Calculated properties

[PBEsol] Co2Pt2Al (space group C2/m): bulk modulus = 221 GPa
[PBEsol] SrPb2Te3 (space group No. 164): bulk modulus = 41 GPa
[PBEsol] Na4BaAs2 (space group No. 166): bulk modulus = 28 GPa
[PBEsol] Zr2Ti3VC6 (space group No. 123): bulk modulus = 254 GPa
[MACE-MPA-0 (machine-learned potential)] HfCoP (space group P-62m): bulk modulus = 223 GPa
[PBEsol] Mo3Ir2Cu3 (space group No. 38): bulk modulus = 246 GPa
[PET-OMAD-S (machine-learned potential)] AlB2-type yttrium diboride: bulk modulus = 154 GPa
[PBEsol] Hg3ZnSe3Te (space group No. 6): bulk modulus = 51 GPa
[PET-MAD-S 1.6 (machine-learned potential)] BaSrPF (space group No. 129): bulk modulus = 36 GPa
[PBEsol] La2Lu3ZrGa4 (space group No. 21): bulk modulus = 67 GPa
[rVV10] VZr2Se6 (space group No. 162): bulk modulus = 38 GPa
[Stillinger-Weber (force field)] Cd2HgZnSe4 (space group No. 156): bulk modulus = 56 GPa
[PET-OMAD-S (machine-learned potential)] Ti2TaSi6 (space group No. 21): bulk modulus = 151 GPa
[optPBE-vdW] TiSnS2Te2 (space group No. 156): bulk modulus = 27 GPa
[PBEsol] Ca5OSe4 (space group I-4m2): bulk modulus = 43 GPa
[PET-OMat-S (machine-learned potential)] NaBaBi (space group No. 129): bulk modulus = 22 GPa
[HSE06+D3(BJ)] ZrHf2S2Se4 (space group No. 156): bulk modulus = 44 GPa
[PBEsol] BaZnOSe (space group No. 186): bulk modulus = 56 GPa
[PBEsol] Ca4CuAu3Ga2 (space group No. 8): bulk modulus = 64 GPa
[PBEsol] CuHg2AlTe4 (space group No. 8): bulk modulus = 45 GPa
[PET-OMat-S (machine-learned potential)] Sc2CoPt3Ag2 (space group No. 69): bulk modulus = 146 GPa
[PET-MAD-S 1.6 (machine-learned potential)] Cu2CdGeTe2Se2 (space group Fmm2): bulk modulus = 54 GPa
[PET-MAD-S 1.6 (machine-learned potential)] ZrNbGe2Sb2 (space group No. 99): bulk modulus = 97 GPa
[r2SCAN] CaMg3H4As4 (space group P2) (remark: doubtful: it relaxed to a cell whose proportions differ from the given one's by over 8%): bulk modulus = 28 GPa
[PET-OMat-S (machine-learned potential)] RhNiCuGa (space group No. 216): bulk modulus = 179 GPa
[MACE-MPA-0 (machine-learned potential)] Sc2GeSb (space group No. 166): bulk modulus = 64 GPa
[rVV10] Sn2PbGeSe2Te2 (space group No. 6): bulk modulus = 26 GPa
[PET-MAD-S 1.6 (machine-learned potential)] SrAg2Al2 (space group No. 139): bulk modulus = 59 GPa
[PBEsol] TaNb5Cd3Ag (space group No. 38): bulk modulus = 132 GPa
[PET-MAD-S 1.6 (machine-learned potential)] InAl5P4Bi2 (space group P3m1): bulk modulus = 63 GPa
[PET-OMat-S (machine-learned potential)] YTi2Rh3 (space group No. 123): bulk modulus = 139 GPa
[PBEsol] K2SnHfTe4 (space group P2/m): bulk modulus = 30 GPa